{"formula": "α-cristobalite SiO2(101) at a surface fluorine coverage of 4.9 nm⁻²", "case": "surface F atom (bonded to Si, and to Hf of the adsorbate; level with the adsorbate-free surface's top heavy atom) beside intact adsorbed HfCl4, areal coverage of 0.61 per square nanometer", "xc": "r2SCAN on r2SCAN+rVV10 geometries", "atoms-in-molecules (AIM) charge on F in the ground state [e]": -0.85, "F Bader charge (core-hole state, incl. hole charge) [e]": -0.04}
{"formula": "Sb at the fcc Cu Σ9 (221)[1-10] symmetric tilt GB", "case": "solute on the Cu site 0.5 Å away from the interface plane, boundary area of 0.77 nm² per solute atom", "xc": "r²SCAN", "remark": "this method missed its lab check", "segregation energy relative to a substitutional site in bulk Cu (negative = favorable segregation) [eV]": -0.35}
{"formula": "the gas-phase dissociation MoCl5(OH) → MoCl5 + OH", "xc": "r2SCAN-D4//ωB97X-D3(BJ)", "remark": "not checked against measurements", "bond strength (BDE, 0 K) [eV]": 2.22}
{"formula": "InGaZnO4 in the amorphous phase", "case": "O atom (bonded to 3 In and 1 Ga; 3.91 Å from the defect) at an O vacancy (charge +2; the missing O was bonded to 2 In and 1 Ga; nearest metals Ga at 2.1 Å, In at 2.5 Å, In at 2.5 Å, Ga at 2.6 Å and Ga at 3.3 Å)", "xc": "r²SCAN", "remark": "not checked against measurements; a learned potential made the glass; without the cell's charged background, about 0.2 eV higher per unit of positive charge; with the core hole its sign may differ", "initial-state contribution to the O 1s binding energy shift from the average over O atoms in the defect-free film [eV]": -0.07, "O 1s BE shift (initial state only, same atom, defective minus pristine) [eV]": -0.04}
{"formula": "a Si dangling bond (backed by two N and one O) near the interface of Si4O5N2 on Si(001)", "case": "4.1 Å into the amorphous Si4O5N2 from interface 1, total charge 0, reaction: Si-F + H2O → Si-OH + HF", "xc": "r2SCAN + transition-state theory with a kT/h prefactor", "remark": "one path at one site in one model; an end point may not be fully relaxed; not checked against measurements", "log₁₀ of the forward reaction rate (s⁻¹) including zero-point energy at 125 °C": -7.2, "log₁₀ of the forward reaction rate (s⁻¹) including zero-point energy at 400 °C": 1.3}
{"formula": "clean tungsten (110) surface", "case": "reaction [C5H14NSi]* + Hf(NMe2)4 → NMe2* + [C5H14NSi]Hf(NMe2)3* (Hf(NMe2)4 = tetrakis(dimethylamido)hafnium) at a full inhibitor layer of (dimethylamino)trimethylsilane (bound by SiMe3(NMe2) → SiC5H14N* + ½ H2; 2.0 per nm²), 1.48 nm² slab cell, gas phase at 10 Pa", "xc": "transition-state theory on r2SCAN+rVV10", "remark": "not checked against measurements; with estimated vibrations", "log₁₀ of the Arrhenius prefactor for the surface reaction starting from the adsorbed state, in s⁻¹, at 250 °C": 8.5, "base-10 logarithm of the unimolecular rate constant from the adsorbed state in s⁻¹ at 250 °C": -13.0}
{"formula": "Sn on B's site beside Cl on N's site in free-standing monolayer h-BN", "xc": "r2SCAN+rVV10", "remark": "the conduction band edge is a weakly bound state; such values missed their lab check", "donor ionization energy (+1/0) [eV]": 4.51, "(0/-1) level's depth below the conduction band minimum [eV]": 2.15}
{"formula": "amorphous In2O3", "case": "O atom (bonded to 4 In at 2.12 to 2.47 Å), defect-free, quenched sample 2", "xc": "r2SCAN with semicore states", "remark": "such values missed their lab check; a learned potential made the glass", "¹⁷O quadrupolar coupling constant C_Q [MHz]": 2.98}
{"formula": "Ti single atom + V_Se(top) in free-standing 1T-PtSe2 monolayer", "case": "activated state for permeation through the membrane", "xc": "r2SCAN+rVV10", "deformation energy of the sheet [eV]": 1.62}
{"formula": "iridium", "sg": "Fm-3m", "case": "sheared along [11-2] on the (111) plane with hydrostatic pressure held at 8 GPa, remaining stresses relaxed, stress and strain referenced to the hydrostatically compressed crystal", "xc": "r²SCAN", "strain normal to the shear plane at 1.4% shear strain [%]": 0.0, "strain normal to the shear plane at 3.5% shear strain [%]": 0.1, "strain normal to the shear plane at 7% shear strain [%]": 0.4, "strain normal to the shear plane at 10.5% shear strain [%]": 0.8}
{"formula": "the reaction Ru(tmm)(CO)3* → Ru(CH2C(CH)CH2)(CO)3* + H* on Ru(0001) precovered with 1.9 tmm per nm²", "case": "1.59 nm² cell, tmm: trimethylenemethane", "xc": "r2SCAN+rVV10//rev-vdW-DF2", "remark": "the same calculation in rev-vdW-DF2 missed its lab check on clean surfaces' barriers", "Ea from the adsorbed reactant [eV]": 0.47, "transition-state energy relative to the gas-phase reactant [eV]": -3.33, "transition-state energy relative to that on the clean surface, both referenced to the gas phase [eV]": 0.29}
{"formula": "hydrogenated amorphous carbon (a-C:H) with 36% H (modelled as C96H54)", "case": "one CO2 molecule, at one cell's lowest site, centred 2.44 Å from the nearest atom of the undisturbed glass, closest contact O to H 2.48 Å", "xc": "PBE0-D3(BJ) on r2SCAN+rVV10 geometries", "remark": "not checked against measurements; the glass is a bond-switching model; for the intact gas, which may also react with the glass", "solution energy E_sol (gas-phase reference, negative = bound) [eV]": -0.37}
{"formula": "nickel monoaluminide", "sg": "Pm-3m", "case": "freestanding 0.61-nm-thick (110)-oriented thin film, 3 monolayers", "xc": "RPBE on rescaled r2SCAN geometries", "remark": "this method missed its lab check on elements' work functions", "WF [eV]": 4.59}
{"formula": "(2×1)-reconstructed Si(100) surface with one H per dimer atom, of which 1.7 per nm² are then replaced with F", "case": "recoil ejection of F from the surface, PKA: outermost F with 1 F–Si bond to the surface, direction: outward normal, cell: 1.18 nm², temperature: 0 K", "xc": "r2SCAN+rVV10 on r2SCAN geometries", "remark": "the same calculation in r2SCAN missed its lab check on differences between elements' cohesive energies", "single-point removal energy of neutral F with no geometry optimization [eV]": 5.85}
{"formula": "Mo dissolved interstitially in a-Si:H with 10% H", "case": "q = +2, midgap Fermi level, mean over the most stable site in each supercell", "xc": "DD-PBE0 on r2SCAN geometries", "remark": "not checked against measurements; a learned potential made the glass; charge or spin leaves the guest in some cells; the glass settled further in some cells", "solution energy relative to a free Mo atom [eV]": -4.98}
{"formula": "gaseous MoCl3(OEt)", "case": "name: trichloro(ethoxo)molybdenum", "xc": "r2SCAN-D4//ωB97X-D3(BJ)", "remark": "the singlet is spin-contaminated, so the true gap is probably about twice this", "singlet energy relative to the triplet (without ZPE) [eV]": 0.39}
{"formula": "beta-Ga2O3 (C2/m) containing 1.6×10²¹ titanium atoms per cubic centimeter in place of 4.17% of its gallium atoms", "case": "neutral impurity under periodic boundary conditions, site surrounded by 6 O, site-symmetry group m (Cs), cell held at the undoped r2SCAN lattice, without spin-orbit coupling", "xc": "r²SCAN", "remark": "the same calculation in HSE06 missed its lab check; dopant states pin the Fermi level, so the carrier count is an estimate", "increase in the optical gap ΔEg,opt (undoped host, rigid bands, equal electron density) [eV]": 0.277, "rigid-band conductivity effective mass of the pure host at the same free-electron density [m0]": 0.298, "unscreened plasma energy of the undoped host in the rigid-band approximation at the same electron concentration [eV]": 0.663}
{"formula": "wurtzite aluminum nitride", "case": "phosphorus replacing aluminum (PAl), charge -1, spin 1/2, about Cs symmetry, nucleus: Al with 4 N at 1.87 to 1.94 Å, 3.09 Å from the atom with the most spin, mean of 2 alike", "xc": "DD-PBE0 on HSE06 geometries", "remark": "this charge is never the stable one; the isotropic part lacks core polarization", "a_iso(²⁷Al) [MHz]": 6.66, "axial hyperfine coupling constant b of ²⁷Al with A∥ = a + 2b [MHz]": 0.69}
{"formula": "amorphous Ga-Zn oxide (Ga:Zn = 1:1)", "case": "O atom (bonded to 1 Ga and 2 Zn; 3.06 Å from the defect) at an O vacancy holding two H (charge +2; as one H on metal and a hydroxyl; the missing O was bonded to 2 Ga and 2 Zn; nearest metals Ga at 1.8 Å, Zn at 2.6 Å, Zn at 2.9 Å, Ga at 3.0 Å and Zn at 3.1 Å)", "xc": "r²SCAN", "remark": "not checked against measurements; a learned potential made the glass; without the cell's charged background, about 0.2 eV higher per unit of positive charge; with the core hole its sign may differ", "initial-state contribution to the O 1s binding energy shift from the average over O atoms in the defect-free film [eV]": -0.41, "O 1s BE shift (initial state only, same atom, defective minus pristine) [eV]": -0.04}
{"formula": "a vacancy of Sn in free-standing monolayer 1T-SnS2", "xc": "rev-vdW-DF2", "remark": "the same atoms are lower as another defect; one charge is never the lowest in HSE06 (negative U); such values missed their lab check", "(+2/+1) level relative to the valence band maximum [eV]": 0.05, "(+2/+1) level's depth below the conduction band minimum [eV]": 1.43, "ε(+2/+1) vs. vacuum [eV]": -6.89, "(+1/0) level relative to the valence band maximum [eV]": 0.28, "donor ionization energy (+1/0) [eV]": 1.21, "ε(+1/0) vs. vacuum [eV]": -6.67}
{"formula": "aqueous-phase conversion of [Ga(C2O4)(H2O)4]⁺ to [Ga(C2O4)(OH)(H2O)3] with release of H⁺", "case": "ligand, in any protonation state: oxalate", "xc": "PBE0-D3(BJ)/SMD//B3LYP-D4 with 12 explicit outer waters", "remark": "the same calculation in ωB97M-V/SMD missed its lab check; the method's mean absolute error on like measurements is 2.2 log units", "pKa value at 25 °C": 4.2}
{"formula": "elementary step SiHCl3* → SiCl3* + H* on the Si termination of CoSi2(111) at 9.0 nm⁻² Cl precoverage", "case": "in-plane cell area 1.12 nm²", "xc": "rev-vdW-DF2", "remark": "the barrier may be too high, as the path starts above the reactants' lowest state; the surface itself rearranges; the layer rearranges into a higher form than its reference, and a lower one may exist; may include a further rebuilding of the surface", "length of the breaking Si-H bond in the transition state [angstrom]": 1.73, "ν_imag of the transition state (magnitude, slab frozen) [cm⁻¹]": 114, "total net Bader charge of the adsorbed species in the TS geometry [e]": -0.04, "ΔZPE‡ (forward) [eV]": -0.06}
{"formula": "diamond-cubic germanium", "case": "complex formed by oxygen at an interstitial site and a phosphorus substitutional (O_i–P_Ge), at the experimental lattice parameters, charge state +1", "xc": "r²SCAN", "remark": "such values missed their lab check; one k-point can split like atoms by about 0.3 eV", "initial-state Ge 2p core-level binding energy shift relative to the pristine crystal for an atom 3.8 Å from the defect center (higher value of 2 inequivalent site types at that distance) [eV]": 0.29, "initial-state ΔBE(Ge 2p) vs. defect-free crystal (single atom at r = 3.9 Å from defect center) [eV]": 0.30, "initial-state ΔEB(Ge 2p), defective minus perfect crystal, for a single atom 4.0 Å from the defect centre (lower signed value of 2 site types there) [eV]": 0.15, "initial-state Ge 2p core-level binding energy shift relative to the pristine crystal for an atom 4.0 Å from the defect center (higher value of 2 inequivalent site types at that distance) [eV]": 0.29, "initial-state Ge 2p core-level shift (CLS) in binding energy vs. pristine bulk, mean over 2 atoms 4.3 Å from the defect centre [eV]": 0.23, "initial-state ΔEB(Ge 2p), defective minus perfect crystal, for a single atom 4.4 Å from the defect centre (lower signed value of 2 site types there) [eV]": 0.11}
{"formula": "aluminum", "sg": "Fm-3m", "case": "decohesion at a (111) layer of lithium atoms substituting for aluminum, Li areal density 3.63 nm⁻², i.e. 1 per 4 in-plane primitive cells, uncharged cell, interlayer spacing 2.30 Å at the cut", "xc": "r2SCAN+rVV10 on r2SCAN geometries", "remark": "not checked against measurements", "Griffith work of fracture after relaxation (both fracture surfaces together) [J m⁻²]": 2.04}